InP in F-43m, under a constant hydrostatic tension of 2 GPa, in tension along [100], other stresses relaxed, stress and strain counted from the hydrostatic state | r2SCAN | distance between the In-P neighbours that the load stretches most (at 12.5% tensile strain): 2.642 Å | distance between the In-P neighbours that the load stretches most (at 15% tensile strain): 2.659 Å | distance between the In-P neighbours that the load stretches most (at 17.5% tensile strain): 2.677 Å | distance between the In-P neighbours that the load stretches most (at 20% tensile strain): 2.696 Å | distance between the In-P neighbours that the load stretches most (at 22.5% tensile strain): 2.717 Å | distance between the In-P neighbours that the load stretches most (at 25% tensile strain): 2.739 Å